Computed values

HISS gives interstitial H near the interface of amorphous Al2O3 on monolayer WSe2 (0.4 Å into the monolayer WSe2 from interface 2, bonded to 1 O at charge +1, bonded to 1 Al at charge -1) (remark: one site in one model; includes a wider rearrangement of the stack; not converged with the cell's size; its depth differs with its charge; the same calculation in HSE06 missed its lab check) a transition level above valence band of monolayer WSe2 (+1/-1) of 1.69 eV.
HSE06+D3(BJ) gives a W vacancy near the interface of amorphous HfO2 on monolayer WSe2 (3.2 Å into the monolayer WSe2 from interface 1, at a site bonded to 6 Se) (remark: one site in one model; a metastable level; the carrier is trapped on other atoms nearby; not converged with the cell's size; a broken-symmetry spin state; this method missed its lab check) a transition level above valence band of monolayer WSe2 (-3/-4) of 0.90 eV, a transition level below conduction band of monolayer WSe2 (-3/-4) of 0.85 eV, a transition level above valence band of amorphous HfO2 (-3/-4) of 3.25 eV and a transition level below conduction band of amorphous HfO2 (-3/-4) of 2.30 eV.
HISS predicts that interstitial H close to the interface between an h-BN overlayer and monolayer WSe2 (3.3 Å into the h-BN from interface 2, bonded to 1 N at charge +1, bonded to 2 B at charge -1) (remark: one site in one model; a metastable level in HSE06; includes a wider rearrangement of the stack; not converged with the cell's size; the same calculation in HSE06 missed its lab check) has a transition level above valence band of monolayer WSe2 (0/-1) of 0.81 eV.